Crystal & System & Method & Remark & Core-level C 1s binding-energy shift (relative to C bonded to 3 H and C in gaseous Hf(MeCp)2Me(OMe)) [eV] \\
\hline
dried amorphous SiO2, with strained, exposed Si and 1.4 free OH per nm² & C atom (bonded to 3 H and C; 1.8 Å above the adsorbate-free surface's top heavy atom) of intact adsorbed Hf(MeCp)2Me(OMe), coverage 0.69 per nm² & PBEsol ΔSCF on r2SCAN+rVV10 geometries & not checked against measurements; one small patch, and a learned potential made the glass; the surface is metastable, as it has a lower form & -0.13 \\